Simulation summary

1. AlScN2 [P3m1]: r2SCAN+rVV10 density 3.38 g/cm³, energy above competing phases 267 meV/atom, cohesive energy 6.09 eV/atom
2. PdAs2 [Pnnm]: r²SCAN density 7.53 g/cm³, energy above competing phases 23 meV/atom, cohesive energy 3.60 eV/atom, states at Fermi level 0.26 per eV per atom; vs measured: PdAs2 (Pa-3): density = 7.9 g/cm³
3. NaSbBr2F4 [P4_2/m]: r²SCAN density 3.66 g/cm³, energy above competing phases 24 meV/atom, cohesive energy 3.29 eV/atom
4. Pt3Li3H4 [Pmmm]: r²SCAN density 10.91 g/cm³, energy above competing phases 22 meV/atom, cohesive energy 3.58 eV/atom, states at Fermi level 0.16 per eV per atom
5. InScAg2F12 [P-1]: r²SCAN density 4.30 g/cm³, energy above competing phases 15 meV/atom, cohesive energy 3.75 eV/atom
6. SrPtAs [P213]: GGA-PBEsol density 8.47 g/cm³, states at Fermi level 0.16 per eV per atom
7. CsLaS6 [P4/nbm]: r²SCAN density 3.61 g/cm³, energy above competing phases 66 meV/atom, cohesive energy 3.87 eV/atom
8. InTl3Cl4 [Pmm2]: r2SCAN+rVV10 density 6.18 g/cm³, energy above competing phases 25 meV/atom, cohesive energy 3.02 eV/atom
9. Zn3Rh2Y [Imma], no spin: r²SCAN density 8.32 g/cm³, cohesive energy 3.81 eV/atom, states at Fermi level 0.406 per eV per atom
10. β-TeO2 [Pbca]: r2SCAN+D4 density 5.73 g/cm³, energy above competing phases -59 meV/atom; vs measured: density = 5.75 g/cm³ (tellurite, X-ray)
11. Ti4Sr3BaO12 [P4/mmm]: r²SCAN density 5.36 g/cm³, energy above competing phases 3 meV/atom, cohesive energy 6.45 eV/atom
12. As2TeSe2 [R-3m]: vdW-DF-cx density 6.05 g/cm³, states at Fermi level 0.00 per eV per atom
13. Sc2CSb [P6_3/mmc]: r²SCAN density 5.16 g/cm³, energy above competing phases 5 meV/atom, cohesive energy 5.42 eV/atom, states at Fermi level 0.27 per eV per atom
14. BiSiF6 [C2/m]: r2SCAN+rVV10 density 5.48 g/cm³, cohesive energy 4.54 eV/atom
15. LiBi2 [I4/mmm]: r²SCAN density 8.86 g/cm³, energy above competing phases 92 meV/atom, cohesive energy 2.24 eV/atom, states at Fermi level 0.35 per eV per atom
16. Ti2MgCaO6 [P4_2mc]: r²SCAN density 4.03 g/cm³, energy above competing phases 29 meV/atom, cohesive energy 6.34 eV/atom
17. perovskite TiHgO3 [R-3c]: r2SCAN+rVV10 density 8.70 g/cm³, energy above competing phases 51 meV/atom, cohesive energy 5.00 eV/atom
18. IrZrGe [P-62m]: r²SCAN density 11.43 g/cm³, energy above competing phases 50 meV/atom, cohesive energy 6.48 eV/atom, states at Fermi level 0.12 per eV per atom
19. Ta2SiTe2 [R3m]: GGA-PBEsol density 9.77 g/cm³, states at Fermi level 0.42 per eV per atom
20. KH3F4 [R-3c]: r²SCAN density 2.14 g/cm³, energy above competing phases -2 meV/atom, cohesive energy 3.50 eV/atom
21. InVHfC [P-6m2]: r²SCAN density 9.52 g/cm³, energy above competing phases 76 meV/atom, cohesive energy 5.82 eV/atom, states at Fermi level 0.33 per eV per atom
22. Tl2YNa [P4/mmm]: r²SCAN density 8.17 g/cm³, energy above competing phases -23 meV/atom, cohesive energy 2.69 eV/atom, states at Fermi level 0.49 per eV per atom
23. KSb(PO4)2 [R-3]: r²SCAN density 3.47 g/cm³, energy above competing phases -22 meV/atom, cohesive energy 4.92 eV/atom
24. Al2Be4Li2B3 [I4/mmm]: GGA-PBEsol density 2.06 g/cm³, states at Fermi level 0.20 per eV per atom
25. Tc2PaSi2 [I4/mmm]: r²SCAN density 9.49 g/cm³, cohesive energy 6.26 eV/atom, states at Fermi level 1.155 per eV per atom
26. Ga3W2Ti3H [P6_3/mcm]: GGA-PBE density 9.19 g/cm³, energy above competing phases 74 meV/atom, cohesive energy 5.04 eV/atom, states at Fermi level 0.84 per eV per atom
27. Li9Sr2Cu2N5 [Cmmm]: r²SCAN density 3.06 g/cm³, energy above competing phases 14 meV/atom, cohesive energy 3.23 eV/atom
28. Mo6AgSe8 Chevrel phase: r2SCAN+rVV10 density 7.14 g/cm³, energy above competing phases 52 meV/atom, cohesive energy 4.60 eV/atom, states at Fermi level 0.64 per eV per atom
29. Al2GaPt2 [P-3m1]: rev-vdW-DF2 density 10.47 g/cm³, energy above competing phases 25 meV/atom, states at Fermi level 0.18 per eV per atom
30. PbFCl-type CaBrF [P4/nmm]: r²SCAN density 3.73 g/cm³, energy above competing phases -24 meV/atom, cohesive energy 4.73 eV/atom
31. Tc4AcSi2 [Cmmm]: r²SCAN density 8.96 g/cm³, energy above competing phases -68 meV/atom, cohesive energy 5.90 eV/atom, states at Fermi level 0.73 per eV per atom
32. SnAuBaLiAs [P4/nmm]: GGA-PBE density 7.21 g/cm³, energy above competing phases -7 meV/atom, cohesive energy 3.29 eV/atom, states at Fermi level 0.35 per eV per atom